[GFN1-xTB (tight binding)] Ga6N5As (P31m): K0 = 84 GPa